Relaxed structures from a DFT study of Co on Ga's site at the threading screw (c-type) dislocation in GaN (P63mc)

They can include metastable forms and reference structures, such as a clean host or a free molecule. Learned potentials proposed many of the starting structures, and made any amorphous part.

The defect in the dipole's cell (CoGa335N336, net moment 4 μB), relaxed in r2SCAN:
672
Lattice="17.5781 -19.2567 2.5678 20.6375 19.2567 -2.5087 0 0 10.3674" pbc="T T T"
N 15.379 13.297 -1.395
N 16.967 10.532 -1.341
N 23.314 10.559 -1.301
N 24.894 13.327 -1.291
N 20.14 10.55 -1.243
N 18.544 13.312 -1.191
N 21.719 13.323 -1.161
N 20.11 16.085 -0.951
N 23.287 16.093 -0.992
Ga 13.751 8.695 -0.919
Ga 26.527 8.724 -0.88
Ga 15.347 11.449 -0.803
Ga 15.346 5.946 -0.66
Ga 24.932 5.981 -0.668
Ga 16.943 8.7 -0.685
Ga 23.334 8.724 -0.663
Ga 24.926 11.475 -0.73
Ga 20.138 8.715 -0.597
Ga 18.536 11.458 -0.62
Ga 21.732 11.469 -0.597
Ga 16.933 14.21 -0.577
Ga 18.545 5.961 -0.509
Ga 21.739 5.975 -0.509
Ga 20.125 14.213 -0.462
Ga 23.319 14.222 -0.51
N 4.246 3.239 -0.253
Ga 16.957 3.211 -0.328
Ga 20.151 3.222 -0.278
Ga 23.337 3.24 -0.341
Ga 18.511 16.961 -0.247
Ga 21.698 16.966 -0.228
Ga 12.197 0.46 0.019
Ga 15.387 0.466 -0.009
Ga 18.574 0.469 0.003
Ga 21.751 0.482 0.012
Ga 24.904 0.515 -0.019
N 32.825 3.229 -0.004
N 7.493 3.228 0.057
N 9.261 0.387 0.233
Ga 2.628 2.287 0.23
Ga 23.388 -2.265 0.38
Ga 5.824 2.285 0.351
Ga 34.435 2.272 0.382
N 28.261 -3.168 0.482
Ga 13.825 -2.284 0.481
N 9.052 5.947 0.5
N 31.221 5.969 0.488
Ga 26.576 -2.245 0.619
Co 31.225 2.262 0.652
N 29.515 3.246 0.732
N 10.62 8.701 0.693
N 29.655 8.735 0.745
Ga 24.982 -5.018 0.781
N 8.946 -3.145 0.776
N 10.738 3.211 0.805
Ga 32.864 5.006 0.844
N 7.428 -5.925 0.921
Ga 12.243 -5.023 0.909
Ga 10.633 -2.244 0.938
Ga 9.049 2.383 0.87
Ga 7.392 5.029 0.87
N 28.054 5.982 0.947
N 12.222 5.942 0.969
N 13.793 8.694 1.036
Ga 10.649 -7.77 1.144
Ga 26.568 -7.786 1.078
N 31.381 -3.172 1.141
Ga 8.985 7.775 1.147
N 26.482 8.737 1.075
Ga 28.154 -5.004 1.186
N 15.391 11.439 1.151
N 24.897 11.498 1.226
N 5.81 -3.164 1.315
N 15.373 5.918 1.297
N 24.905 5.954 1.287
N 16.965 8.685 1.269
N 23.315 8.72 1.291
N 18.553 11.463 1.333
Ga 29.739 -7.795 1.443
Ga 9.061 -4.984 1.364
N 13.802 3.135 1.436
N 26.49 3.169 1.354
Ga 10.582 5.021 1.388
Ga 29.702 5.037 1.352
N 18.554 5.931 1.446
N 21.733 5.945 1.445
N 20.14 8.705 1.356
N 21.725 11.479 1.357
N 16.975 14.224 1.377
N 23.306 14.253 1.445
Ga 7.478 -7.771 1.502
N 34.512 -3.168 1.513
Ga 29.752 -2.213 1.55
Ga 12.164 7.783 1.534
N 20.136 14.236 1.491
N 16.975 3.163 1.629
N 23.336 3.179 1.615
Ga 28.111 7.812 1.558
Ga 13.757 10.532 1.643
Ga 31.329 -5.041 1.681
N 7.16 -0.371 1.662
N 28.286 0.359 1.679
N 20.157 3.176 1.678
Ga 26.521 10.569 1.721
N 18.544 16.994 1.707
N 21.709 17.002 1.727
Ga 5.874 -5.031 1.785
N 4.159 -0.39 1.804
Ga 26.535 5.057 1.828
Ga 15.348 7.779 1.837
Ga 15.37 13.254 1.836
Ga 7.394 -2.253 1.888
N 1.015 -0.409 1.851
N 32.859 -0.368 1.859
N 36.054 -0.408 1.915
N 15.416 0.393 1.947
N 24.989 0.409 1.943
Ga 28.145 2.32 1.865
Ga 13.752 5.025 1.866
Ga 24.932 7.81 1.854
Ga 16.951 10.524 1.89
Ga 23.334 10.559 1.928
Ga 24.926 13.32 1.937
N 29.558 -0.277 2.036
N 12.251 0.289 1.974
N 18.593 0.417 1.959
N 21.782 0.423 1.969
Ga 18.546 7.788 1.996
Ga 21.74 7.803 2.003
Ga 20.14 10.545 1.987
Ga 18.542 13.286 2.037
Ga 32.9 -2.285 2.148
Ga 12.23 2.217 2.052
Ga 16.952 5.039 2.096
Ga 23.341 5.058 2.087
Ga 21.732 13.302 2.067
N 18.607 -16.025 2.249
Ga 4.244 -2.28 2.186
N 2.615 2.351 2.186
Ga 20.148 5.049 2.162
Ga 23.318 16.058 2.235
N 15.395 -16.034 2.305
N 17.019 -2.337 2.277
N 20.212 -2.327 2.259
N 23.416 -2.325 2.338
Ga 8.803 0.342 2.308
Ga 15.382 2.286 2.315
Ga 24.945 2.314 2.284
N 5.802 2.379 2.301
N 34.425 2.35 2.347
Ga 20.124 16.042 2.277
N 13.838 -2.361 2.433
Ga 18.566 2.298 2.395
Ga 21.755 2.308 2.395
N 16.998 -13.291 2.501
N 20.21 -13.286 2.508
N 18.615 -5.071 2.483
N 21.814 -5.064 2.531
N 18.607 -10.55 2.605
N 17.011 -7.812 2.629
N 20.213 -7.808 2.615
N 15.419 -5.08 2.584
N 26.65 -2.343 2.594
Ga 2.594 0.462 2.587
Ga 5.713 0.473 2.583
Ga 31.345 0.62 2.611
N 13.788 -13.284 2.655
N 23.424 -13.291 2.689
N 15.403 -10.55 2.684
N 21.815 -10.547 2.682
N 25.012 -5.052 2.736
Ga 17.008 -0.454 2.698
Ga 20.186 -0.446 2.7
Ga 23.376 -0.435 2.724
Ga 26.577 -0.433 2.748
Ga 34.468 0.451 2.679
Ga 37.645 0.454 2.662
N 31.162 2.499 2.699
Ga 17.008 -16.974 2.8
N 13.812 -7.815 2.796
N 23.414 -7.802 2.753
Ga 13.846 -0.46 2.751
N 8.963 2.27 2.826
N 7.421 5.058 2.824
N 32.844 5.097 2.807
N 25.016 -10.553 2.914
N 12.197 -10.535 2.914
N 12.232 -5.09 2.861
N 10.678 -2.422 2.897
N 26.603 -7.801 3.034
Ga 18.617 -3.202 2.976
Ga 21.803 -3.192 3.011
Ga 4.198 3.211 2.974
Ga 15.409 -14.23 3.122
Ga 18.602 -14.223 3.057
Ga 21.79 -14.222 3.145
N 10.608 -7.769 3.102
N 28.202 -5.064 3.143
Ga 15.444 -3.211 3.066
Ga 10.715 -0.535 3.105
N 9.031 7.764 3.105
Ga 17.013 -11.473 3.236
Ga 20.2 -11.468 3.238
Ga 17.027 -5.962 3.203
Ga 20.208 -5.954 3.18
Ga 25.001 -3.171 3.185
Ga 32.846 3.219 3.22
Ga 15.429 -8.72 3.342
Ga 18.612 -8.714 3.255
Ga 21.796 -8.709 3.32
Ga 23.391 -5.945 3.308
N 9.009 -4.99 3.325
Ga 7.375 3.177 3.269
N 10.627 4.969 3.35
N 29.62 5.062 3.311
Ga 13.825 -11.47 3.389
Ga 23.383 -11.47 3.4
N 29.785 -7.802 3.4
Ga 13.853 -5.974 3.384
Ga 12.302 -3.24 3.364
Ga 24.974 -8.715 3.535
N 7.432 -7.752 3.459
N 29.927 -2.478 3.484
N 12.205 7.75 3.492
N 28.063 7.805 3.515
Ga 12.238 -8.705 3.573
Ga 26.557 -5.955 3.602
N 31.414 -5.089 3.63
N 13.791 10.525 3.599
Ga 10.65 -11.469 3.689
Ga 10.654 -5.933 3.728
N 5.842 -4.98 3.743
Ga 28.194 -3.236 3.707
Ga 8.978 5.922 3.724
Ga 31.288 5.954 3.713
N 26.485 10.568 3.677
N 7.426 -2.171 3.847
N 27.958 2.242 3.813
N 13.797 4.984 3.823
N 26.466 5.04 3.785
N 15.378 7.761 3.793
N 24.897 7.802 3.809
N 16.966 10.533 3.843
N 15.376 13.3 3.788
Ga 9.063 -8.693 3.907
Ga 28.15 -8.718 3.866
Ga 29.647 3.221 3.883
N 18.555 7.778 3.949
Ga 10.572 8.694 3.92
N 20.139 10.55 3.94
N 23.312 10.562 3.883
N 24.893 13.33 3.893
Ga 29.749 -5.974 4.03
Ga 9.077 -3.165 3.981
N 12.242 2.176 3.996
Ga 10.564 3.135 3.997
N 23.308 5.037 4.04
N 21.727 7.793 3.956
Ga 29.702 8.724 3.971
N 18.544 13.311 3.992
N 21.719 13.323 4.022
Ga 7.476 -5.929 4.148
N 32.984 -2.27 4.094
N 4.251 -2.233 4.142
Ga 29.751 -0.681 4.108
N 16.969 5.01 4.05
N 20.142 5.026 4.116
N 24.875 2.28 4.236
Ga 12.154 5.928 4.196
Ga 28.108 5.982 4.181
N 20.11 16.083 4.233
N 23.288 16.093 4.192
N 15.385 2.246 4.269
N 18.561 2.264 4.35
N 21.73 2.274 4.349
Ga 13.75 8.695 4.264
Ga 26.521 8.733 4.305
Ga 31.39 -3.306 4.393
Ga 15.345 11.45 4.38
Ga 5.893 -3.175 4.54
N 2.64 0.501 4.539
N 5.845 0.534 4.515
Ga 15.345 5.947 4.523
Ga 24.925 5.986 4.514
Ga 16.942 8.701 4.499
Ga 23.331 8.727 4.52
Ga 24.924 11.478 4.455
N 31.314 0.425 4.61
N 34.493 0.484 4.633
N 37.668 0.491 4.617
Ga 26.509 3.251 4.578
Ga 20.137 8.716 4.586
Ga 18.536 11.458 4.563
Ga 21.731 11.469 4.587
Ga 16.932 14.206 4.607
Ga 34.522 -3.231 4.738
N 13.777 -0.508 4.707
N 16.979 -0.491 4.653
N 20.161 -0.483 4.654
N 23.316 -0.481 4.677
N 26.402 -0.482 4.706
Ga 13.743 3.197 4.658
Ga 18.543 5.962 4.674
Ga 21.735 5.977 4.674
Ga 20.124 14.212 4.722
Ga 23.318 14.222 4.674
N 16.997 -16.916 4.757
Ga 23.326 3.243 4.842
N 18.601 -3.227 4.931
Ga 7.503 -0.404 4.901
Ga 28.012 0.511 4.91
N 4.247 3.239 4.931
Ga 16.954 3.211 4.856
Ga 20.145 3.224 4.906
Ga 18.511 16.956 4.938
N 18.602 -14.175 5.012
N 15.394 -3.232 5.022
N 21.806 -3.224 4.968
Ga 4.253 -0.449 5.038
Ga 21.698 16.965 4.956
N 15.401 -14.179 5.078
N 21.799 -14.168 5.098
N 20.213 -5.965 5.134
N 25.014 -3.221 5.144
Ga 1.051 -0.46 5.079
Ga 32.889 -0.499 5.053
Ga 36.08 -0.473 5.141
N 10.463 -0.405 5.086
N 17.005 -11.442 5.19
N 20.208 -11.439 5.191
N 18.61 -8.704 5.208
N 17.007 -5.966 5.157
Ga 12.197 0.46 5.202
Ga 15.385 0.466 5.174
Ga 18.569 0.469 5.187
Ga 21.739 0.482 5.195
Ga 24.878 0.516 5.17
N 7.494 3.228 5.24
N 32.82 3.223 5.188
N 13.804 -11.436 5.344
N 15.405 -8.703 5.296
N 21.815 -8.706 5.275
N 13.796 -5.961 5.34
N 23.42 -5.966 5.264
N 12.167 -3.205 5.328
N 23.41 -11.451 5.354
N 9.261 0.388 5.417
Ga 2.629 2.288 5.413
Ga 15.403 -16.058 5.528
Ga 18.595 -16.051 5.476
N 12.198 -8.698 5.53
N 25.015 -8.721 5.492
Ga 17.008 -2.285 5.506
Ga 20.195 -2.28 5.487
Ga 5.825 2.285 5.535
N 10.606 -11.454 5.647
N 26.617 -5.963 5.561
Ga 23.38 -2.265 5.562
Ga 34.459 2.265 5.56
Ga 17.007 -13.304 5.729
Ga 20.191 -13.298 5.737
N 10.59 -5.932 5.688
Ga 18.611 -5.036 5.713
N 28.237 -3.183 5.664
Ga 13.825 -2.284 5.665
N 9.052 5.947 5.683
N 31.23 5.965 5.673
Ga 18.606 -10.546 5.834
N 28.198 -8.731 5.824
Ga 20.204 -7.789 5.845
Ga 15.426 -5.038 5.814
Ga 21.797 -5.031 5.76
Ga 26.554 -2.245 5.791
Ga 31.271 2.244 5.815
N 29.586 3.203 5.842
Ga 13.828 -13.297 5.879
Ga 23.375 -13.305 5.915
Ga 15.423 -10.546 5.914
Ga 21.792 -10.545 5.911
N 9.018 -8.695 5.863
Ga 17.018 -7.792 5.86
N 10.619 8.7 5.876
N 29.657 8.731 5.928
Ga 13.832 -7.79 6.026
Ga 23.389 -7.789 5.981
N 29.789 -5.958 5.987
Ga 24.977 -5.023 5.964
N 8.945 -3.144 5.96
N 10.739 3.211 5.989
Ga 32.874 5.02 6.039
Ga 24.977 -10.558 6.141
Ga 12.238 -10.542 6.141
N 7.428 -5.923 6.105
Ga 12.243 -5.022 6.092
Ga 10.632 -2.244 6.122
Ga 9.049 2.383 6.054
Ga 7.392 5.029 6.054
N 28.073 5.961 6.137
N 12.222 5.941 6.153
N 13.793 8.693 6.22
Ga 10.649 -7.768 6.328
Ga 26.565 -7.79 6.261
N 31.363 -3.164 6.328
Ga 8.985 7.775 6.331
N 26.488 8.73 6.261
N 15.39 11.437 6.334
Ga 28.144 -5.015 6.365
N 24.899 11.496 6.41
Ga 9.061 -4.983 6.548
N 5.81 -3.163 6.499
N 26.51 3.17 6.539
Ga 29.722 5.011 6.52
N 15.374 5.918 6.481
N 24.909 5.952 6.47
N 16.966 8.684 6.453
N 20.14 8.704 6.54
N 23.317 8.719 6.475
N 18.553 11.462 6.517
N 21.726 11.479 6.541
Ga 29.738 -7.796 6.626
N 13.802 3.135 6.62
Ga 10.582 5.021 6.572
N 18.555 5.931 6.63
N 21.734 5.946 6.629
N 16.974 14.221 6.561
N 23.306 14.252 6.629
Ga 7.477 -7.768 6.686
N 34.514 -3.175 6.694
Ga 29.701 -2.226 6.701
Ga 12.163 7.782 6.718
Ga 28.119 7.801 6.742
N 20.135 14.236 6.675
N 7.16 -0.371 6.846
N 16.975 3.163 6.813
N 23.338 3.182 6.8
Ga 13.757 10.531 6.827
Ga 31.323 -5.039 6.862
N 28.207 0.377 6.892
N 20.158 3.177 6.862
Ga 26.524 10.565 6.904
N 18.539 16.993 6.892
N 21.707 17.002 6.911
Ga 5.874 -5.03 6.969
N 1.017 -0.41 7.035
N 4.16 -0.39 6.988
N 32.873 -0.386 7.027
Ga 28.165 2.321 7.032
Ga 13.752 5.025 7.05
Ga 26.538 5.056 7.01
Ga 15.348 7.779 7.021
Ga 24.934 7.809 7.038
Ga 15.369 13.251 7.02
Ga 7.394 -2.253 7.072
N 36.06 -0.414 7.1
N 15.415 0.393 7.131
N 18.59 0.417 7.143
N 24.965 0.417 7.133
Ga 16.952 10.523 7.073
Ga 23.334 10.559 7.112
Ga 24.927 13.318 7.121
N 12.251 0.288 7.158
N 21.774 0.424 7.153
Ga 12.23 2.217 7.236
Ga 18.547 7.788 7.18
Ga 21.741 7.803 7.187
Ga 20.141 10.545 7.171
Ga 18.542 13.285 7.221
Ga 32.9 -2.297 7.325
N 29.457 -0.294 7.259
Ga 16.952 5.039 7.28
Ga 20.149 5.05 7.346
Ga 23.343 5.06 7.271
Ga 21.731 13.302 7.251
N 18.609 -16.023 7.432
Ga 4.244 -2.279 7.37
N 20.209 -2.327 7.443
N 2.618 2.351 7.369
Ga 23.317 16.058 7.419
N 15.398 -16.027 7.485
N 17.017 -2.337 7.461
N 23.411 -2.323 7.522
Ga 8.803 0.343 7.491
Ga 15.382 2.286 7.499
Ga 24.949 2.319 7.465
N 34.45 2.34 7.519
N 5.803 2.379 7.485
Ga 20.121 16.043 7.461
N 13.837 -2.362 7.617
Ga 18.567 2.299 7.579
Ga 21.756 2.309 7.578
N 17 -13.289 7.685
N 20.211 -13.285 7.692
N 18.614 -5.071 7.667
N 21.812 -5.064 7.715
N 13.791 -13.288 7.838
N 18.608 -10.549 7.788
N 17.011 -7.813 7.813
N 20.213 -7.808 7.798
N 15.419 -5.08 7.767
N 26.638 -2.337 7.772
Ga 2.595 0.461 7.771
Ga 5.713 0.473 7.767
Ga 31.373 0.526 7.848
Ga 37.648 0.453 7.847
N 31.259 2.394 7.812
N 23.424 -13.292 7.873
N 15.403 -10.551 7.868
N 21.815 -10.547 7.865
N 23.414 -7.802 7.937
N 25.009 -5.052 7.921
Ga 13.846 -0.46 7.935
Ga 17.006 -0.454 7.882
Ga 20.183 -0.446 7.884
Ga 23.366 -0.433 7.908
Ga 26.558 -0.423 7.906
Ga 34.474 0.443 7.862
Ga 17.012 -16.973 7.982
N 13.812 -7.815 7.98
N 12.232 -5.091 8.045
N 8.964 2.27 8.01
N 7.421 5.059 8.008
N 32.847 5.081 7.989
N 25.015 -10.554 8.097
N 12.199 -10.537 8.098
N 10.678 -2.422 8.081
Ga 18.604 -14.222 8.241
N 26.6 -7.805 8.217
Ga 15.444 -3.211 8.249
Ga 18.616 -3.202 8.16
Ga 21.801 -3.192 8.195
Ga 4.199 3.211 8.157
Ga 15.415 -14.228 8.308
Ga 21.791 -14.222 8.328
N 10.609 -7.77 8.286
N 28.194 -5.075 8.324
Ga 10.715 -0.536 8.29
N 9.032 7.765 8.289
Ga 17.014 -11.473 8.42
Ga 20.2 -11.468 8.421
Ga 18.613 -8.714 8.439
Ga 17.027 -5.962 8.386
Ga 20.208 -5.954 8.364
Ga 24.996 -3.169 8.366
Ga 32.885 3.199 8.422
Ga 15.429 -8.721 8.526
Ga 21.796 -8.709 8.504
Ga 23.389 -5.945 8.491
N 9.009 -4.991 8.509
Ga 12.301 -3.241 8.548
Ga 7.376 3.178 8.453
N 10.628 4.969 8.534
N 29.646 4.999 8.485
Ga 13.827 -11.471 8.573
Ga 23.383 -11.471 8.584
N 7.433 -7.754 8.643
N 29.784 -7.805 8.583
Ga 13.852 -5.975 8.568
N 29.907 -2.514 8.65
Ga 24.972 -8.717 8.719
N 12.205 7.75 8.676
N 28.073 7.786 8.697
Ga 12.238 -8.706 8.757
Ga 26.551 -5.961 8.787
N 31.412 -5.096 8.811
N 13.791 10.525 8.783
Ga 10.651 -11.47 8.874
Ga 10.654 -5.934 8.912
N 5.843 -4.98 8.927
Ga 28.168 -3.253 8.886
Ga 8.979 5.922 8.908
Ga 31.292 5.941 8.898
N 26.489 10.561 8.86
N 7.426 -2.172 9.031
N 28.011 2.245 8.996
N 13.798 4.984 9.007
N 26.476 5.031 8.966
N 15.379 7.761 8.977
N 24.901 7.796 8.992
Ga 9.063 -8.696 9.09
Ga 28.149 -8.72 9.05
N 18.556 7.777 9.133
N 21.729 7.792 9.14
Ga 10.573 8.695 9.104
Ga 29.747 -5.977 9.214
Ga 9.077 -3.165 9.165
N 12.243 2.176 9.181
Ga 10.565 3.135 9.181
Ga 29.706 3.186 9.161
N 16.971 5.01 9.234
N 23.315 5.035 9.225
Ga 29.704 8.718 9.156
Ga 7.476 -5.93 9.332
N 32.979 -2.28 9.271
N 4.25 -2.233 9.326
Ga 29.748 -0.75 9.266
N 20.146 5.024 9.3
N 24.896 2.279 9.417
Ga 12.155 5.928 9.38
Ga 28.125 5.959 9.362
N 15.387 2.246 9.453
N 18.565 2.263 9.533
N 21.739 2.273 9.532
Ga 31.391 -3.318 9.576
Ga 5.892 -3.176 9.723
N 2.636 0.5 9.724
N 5.844 0.534 9.699
N 16.983 -0.491 9.837
N 20.169 -0.482 9.839
N 31.246 0.334 9.782
N 34.462 0.478 9.816
N 37.658 0.489 9.801
Ga 13.745 3.197 9.842
Ga 26.527 3.253 9.766
N 17.005 -16.918 9.939
Ga 34.518 -3.233 9.922
N 13.779 -0.508 9.891
N 23.337 -0.479 9.863
N 26.461 -0.468 9.876
N 18.604 -3.226 10.115
Ga 7.502 -0.404 10.085
Ga 28.014 0.587 10.097
N 18.603 -14.175 10.196
N 15.395 -3.232 10.206
N 21.812 -3.222 10.152
Ga 4.251 -0.449 10.221
N 15.403 -14.182 10.264
N 21.8 -14.167 10.282
N 17.007 -5.966 10.341
N 20.215 -5.964 10.318
N 25.029 -3.211 10.329
Ga 1.045 -0.46 10.262
Ga 32.865 -0.512 10.26
Ga 36.064 -0.471 10.323
N 10.463 -0.406 10.27
N 17.005 -11.443 10.374
N 20.209 -11.438 10.375
N 18.611 -8.703 10.392
N 23.424 -5.962 10.448
N 13.804 -11.442 10.527
N 23.411 -11.45 10.538
N 15.405 -8.704 10.48
N 21.817 -8.704 10.459
N 13.796 -5.962 10.524
N 12.167 -3.205 10.511
Ga 15.414 -16.062 10.715
Ga 18.598 -16.051 10.66
N 12.198 -8.702 10.713
N 25.017 -8.718 10.676
N 26.624 -5.957 10.747
Ga 17.01 -2.285 10.689
Ga 20.199 -2.279 10.671
N 10.606 -11.466 10.831
Ga 17.008 -13.304 10.914
Ga 20.192 -13.297 10.921
N 10.59 -5.934 10.871
Ga 18.612 -5.035 10.897
Ga 21.8 -5.03 10.944
Ga 18.606 -10.546 11.018
N 9.019 -8.7 11.047
N 28.198 -8.73 11.008
Ga 17.018 -7.792 11.044
Ga 20.204 -7.789 11.028
Ga 15.426 -5.039 10.998
Ga 13.829 -13.302 11.068
Ga 23.375 -13.304 11.099
Ga 15.422 -10.548 11.098
Ga 21.792 -10.544 11.094
Ga 13.832 -7.792 11.21
Ga 23.391 -7.787 11.165
N 29.792 -5.957 11.171
Ga 24.978 -10.556 11.325
Ga 12.237 -10.547 11.325
